ωB97M-V/SMD//B3LYP-D4 run on Si–O bond cleavage in SiF3-OTi(OH)3 (titanium silicate cluster model) by H3PO4 in aqueous solution, 1 M etchant, 3 more waters treated explicitly, associative channel (remark: this method missed its lab check; the vibrations don't confirm a saddle; includes the metal's uptake of water; the metal may hold too few waters; forms with a further bridge, which can be much lower, were left out) finished: ΔE_el of the Si–O bond-breaking transition state TS3 vs. separated reactants = -50.3 kJ/mol